Formula & System & Functional & Remark & Change in Griffith work of interfacial separation per solute atom (Rice-Wang, negative if embrittling), solute on the WSi$_2$ fracture surface [eV] \\
\hline
Mn_Si at the coincidence interface of tetragonal WSi$_2$(110) with 3C-SiC(111) terminated by Si & area per solute 0.71 nm², supercell with 4:9 surface cells, rotation angle 0.2°, in-plane strains in SiC of -1.7% and -2.5% & DFT (PBEsol) & the same calculation in r2SCAN missed its lab check; an idealized interface, with no sites tried inside the SiC & -0.20 \\